Computed values

MgCdTe2 [P-4m2], (100) surface; r2SCAN; γ_surf: 0.3 J/m²
tetragonal VFeSbO₆ [P4₂nm, #102]; r²SCAN+U; theoretical density: 5.63 g cm⁻³; E_compound − E_competing phases: -3 meV/atom
YAlCO [R-3m]; AFQMC on the volume (with the RPA's size correction and r²SCAN's curve); AFQMC equilibrium volume: 13.39 Å³/atom; bulk modulus from auxiliary-field quantum Monte Carlo: 163.5 GPa
monoclinic NbInO₄ [P2/c, #13]; HSE06; theoretical E_gap: 4.9 eV
α-CdSO₄; r2SCAN; theoretical E_gap: 4.0 eV
Ag2CuVTe4 [P-42m]; r²SCAN+rVV10; magnetic moment: 0.0 μB/atom
TmNiO3 [Pnma]; r2SCAN; shear modulus: 95 GPa; modulus of elasticity in tension: 247 GPa
tetragonal VTi₂O₆ [P4₂/mnm, #136]; r²SCAN+U; ΔHf: -3.0 eV per atom
Rh6Pb2B [Fm-3m]; r2SCAN; theoretical density: 12.90 g cm⁻³; E_compound − E_competing phases: 2 meV/atom; cohesive energy Ec: 5.14 eV per atom; density of states at the Fermi level: 0.50 per eV per atom
monoclinic Pt₂Rh₂Re [C2/m, #12], (112)-oriented surface; r2SCAN; γ_surf: 2.1 J/m²
ZnTiNb2O8 [P2]; r²SCAN+rVV10; K0: 179 GPa
orthorhombic SrN₆ [Fddd, #70]; r2SCAN; average volume per atom: 15 Å³/atom
cubic Sm [Fm3̄m, #225]; r2SCAN (remark: 4f moments left out); magnetic moment: 0.0 μB/atom
trigonal AlCo₄Fe [P3m1, #156], (112̄0)-oriented surface; r2SCAN; γ_surf: 2.4 J/m²
orthorhombic NbTe₅ [Cmcm, #63]; rev-vdW-DF2; theoretical density: 6.51 g cm⁻³; E_compound − E_competing phases: 65 meV/atom; density of states at the Fermi level: 0.53 per eV per atom
Sr4As2O [I4/mmm]; HSE06; theoretical direct gap Eg^dir: 1.91 eV